First-principles data

Within transition-state theory on optB88-vdW//r2SCAN+rVV10, (tert-butylimido)tris(dimethylamido)tantalum adsorbed on a full inhibitor layer of (dimethylamino)trimethylsilane (bound by SiMe3(NMe2) + H* → SiC3H9* + C2H7N; 0.7 per nm²) on amorphous SiO2 with a methylated surface, used as a model of SiOCH, having 2.8 Si-CH3 and 1.4 OH per square nanometer (surface cell area 1.45 nm², p = 10 Pa) (remark: not checked against measurements; one patch of a glass that a learned potential made; the slab may have a lower form; with estimated vibrations) is found to have a log10 of the equilibrium fractional coverage by the intact molecule, ignoring reactions (250 °C) of -4.4.
RuO4 adsorbed on a full inhibitor layer of butylamine (bound by BuNH2 → C4H10N* + ½ H2; 2.5 per nm²), less one molecule per cell, on Ru (0001), bare (surface cell area 1.57 nm², p = 10 Pa) was studied in transition-state theory on rev-vdW-DF2//r2SCAN+rVV10 (remark: not checked against measurements; a better pose may have been missed; the adsorbed precursor has a lower state, perhaps behind a barrier; with estimated vibrations), where its log10 of the equilibrium fractional coverage by the intact molecule, ignoring reactions (250 °C) equals 0.0.